compound & space group & functional & result \\
\hline
CsLiLa2S4 & Cmcm & r²SCAN+rVV10 shifted to the HSE06 gap & refractive index along the a axis at 589 nm 2.34; refractive index nb at 589 nm 2.29; refractive index along the c axis at 589 nm 2.33 \\
C₁₆H₁₀Br₂O₃ & P1̄, triclinic & r²SCAN+rVV10 shifted to the HSE06 gap & refractive index n for 589 nm light polarised at 25° to the c axis 1.75; 589 nm refractive index along an indicatrix axis inclined at 44° to a 1.83; 589 nm refractive index along an indicatrix axis inclined at 47° to b 2.26 \\
CsUPo₂ & P6₃/mmc, hexagonal & r²SCAN+rVV10 shifted to the HSE06 gap & ordinary index no at 589 nm (E ⊥ c) 2.33; refractive index along the c axis at 589 nm 2.48 \\
Rb₂K₂V₂O₇ & C2/m, monoclinic & r²SCAN shifted to the HSE06 gap & refractive index n for 589 nm light polarised at 37° to the c axis 1.72; refractive index nb at 589 nm 1.82; 589 nm refractive index along an indicatrix axis inclined at 25° to a 1.83 \\
C₁₈H₁₃ClN₂O₂ & P1̄, triclinic & r²SCAN+rVV10 shifted to the HSE06 gap & refractive index n for 589 nm light polarised at 45° to the c axis 1.56; refractive index n for 589 nm light polarised at 49° to the c axis 2.23; 589 nm refractive index along an indicatrix axis inclined at 32° to b 2.69 \\
Sr₂LaPaN₄ & P2/m, monoclinic & r²SCAN shifted to the HSE06 gap & n(589 nm) nearly ⊥ bc 2.73; refractive index nb at 589 nm 2.94; refractive index n for 589 nm light polarised at 8° to the c axis 2.97 \\
MnF₃ & P2₁/c, monoclinic & r²SCAN+U shifted to the HSE06 gap & index of refraction at 589 nm for light polarized perpendicular to the ab-plane 1.69; refractive index nb at 589 nm 1.80; refractive index along the a axis at 589 nm 1.81 \\
YCrIrO6 & P-31c & r²SCAN+U shifted to the HSE06 gap & ordinary index no at 589 nm (E ⊥ c) 0.37; refractive index along the c axis at 589 nm 1.12 \\